Computed values

Within r²SCAN+rVV10, a Si dangling bond (backed by three C) near the interface of SiO2 on 4H-SiC(1-100) (0.2 Å into the 4H-SiC from interface 1, total charge 0, reaction: Si• + HF → Si-F + H) (remark: one path at one site in one model; the released atom ends up bonded, not free; a higher saddle may be missing; not checked against measurements) is found to have an E_a (forward) of 0.84 eV.
Within hybrid DFT (HSE06), a Si dangling bond (backed by two O and one Si) near the interface of SiO2 on Si(001) (model 2) (0.9 Å into the amorphous SiO2 from interface 1, total charge 0, reaction: Si-H + H2S → Si-SH + H2) (remark: one path at one site in one model; not checked against measurements) is found to have an E_a (forward) of 1.74 eV, a backward barrier of 1.35 eV and a reaction energy of 0.38 eV.